Within r²SCAN molecular dynamics, the recoil ejection of Ge from the surface of bare Si0.5Ge0.5(100), with buckled dimers (p(2×2)) (kick along the outward normal to the Ge atom, which has 3 Ge-Si bonds to the surface and lies 0.05 Å below the highest atom, 1.22 nm² cell at 0 K, one trajectory after a recoil of 8.459 eV) is found to have a potential energy gain after 10.69 fs of 0.64 eV, a potential energy gain after 23.09 fs of 2.12 eV, a potential energy gain after 37.33 fs of 3.61 eV, a potential energy gain after 51.22 fs of 4.56 eV, a potential energy gain after 70.45 fs of 5.30 eV and a potential energy gain after 92.23 fs of 5.74 eV.